First-principles data

formula; space group; case; theory; volume per atom [Å3/atom]
OsHg; P4/mmm, no. 123; spin-unpolarized; r²SCAN; 17